Crystal, System, Functional, Remark, Chain tilt angle from the surface normal [degrees]
clean Au(111), "ordered monolayer of the phosphonic acid C12H24F3O3P (R-PO(OH)2 → RPO3H* + ½ H2, R = 12,12,12-trifluorododecyl), molecular coverage 3.43 nm⁻², 1 per periodic cell", rev-vdW-DF2, this kind of calculation missed its lab check; such tilts were far too large; without the herringbone reconstruction, 52
clean Ir(111), "ordered monolayer of the amine C10H6F17N (R-NH2 → RNH2*, R = 1H,1H,2H,2H-perfluorodecyl), molecular coverage 2.24 nm⁻², 1 per periodic cell", rev-vdW-DF2, this kind of calculation missed its lab check; such tilts were far too large, 57
"bare WC(0001), ending in W", "ordered monolayer of the phosphonic acid C18H39O3P (R-PO(OH)2 → RPO3H* + ½ H2, R = octadecyl), molecular coverage 4.55 nm⁻², 1 per periodic cell", rev-vdW-DF2, this kind of calculation missed its lab check; such tilts were far too large, 38
clean monoclinic ZrO₂(001), "ordered monolayer of the phosphonic acid C4H11O3P (R-PO(OH)2 → RPO3H* + H*, R = butyl, H* on a surface anion), molecular coverage 3.73 nm⁻², 1 per periodic cell", rev-vdW-DF2, this kind of calculation missed its lab check; such tilts were far too large, 38
bare rutile TiO₂(110), "ordered monolayer of the alcohol C8H18O (R-OH → RO* + H*, R = octyl, H* on a surface anion), molecular coverage 2.61 nm⁻², 1 per periodic cell", rev-vdW-DF2, this kind of calculation missed its lab check; sensitive to the slab's thickness; such tilts were far too large, 64
"bare tetragonal SrTiO3(001), TiO2-ended", "ordered monolayer of the thiol C12H26S (R-SH → RS* + H*, R = dodecyl, H* on a surface anion), 3.3 molecules per nm², 1 per cell", rev-vdW-DF2, this kind of calculation missed its lab check; such tilts were far too large, 53
bare TiC(100), "ordered monolayer of the thiol C6H6S (R-SH → RS* + ½ H2, R = phenyl), 3.57 molecules per nm², 1 per cell", rev-vdW-DF2, this kind of calculation missed its lab check; such tilts were far too large, 48